DFT results

crystal	case	method	remark	initial-state chemical shift of the O 1s binding energy from its mean in the defect-free film [eV]	O 1s binding energy shift without final-state effects, relative to the same atom in the absence of the defect [eV]
amorphous form of InGaZnO4	O atom (bonded to 2 In, 1 Ga and 2 Zn; 3.01 Å from the defect) at an O vacancy (charge 0; the missing O was bonded to 1 In, 1 Ga and 2 Zn; nearest metals In at 1.7 Å, Zn at 1.9 Å, Zn at 2.1 Å, Ga at 2.6 Å and In at 3.3 Å)	r2SCAN	not checked against measurements; a learned potential made the glass; with the core hole its sign may differ	0.01	0.00